First-principles data

1. cubic UNi₅ (F4̄3m), neutral U_Ni (6-fold site), 24-atom cell: HSE06 calculated energy gap between occupied and unoccupied states 0.000 eV
2. Hg2ZnSeTe2 (P3m1), neutral Se-on-Hg antisite (next to 4 Te), 24-atom cell: optB88-vdW calculated energy gap between occupied and unoccupied states 0.000 eV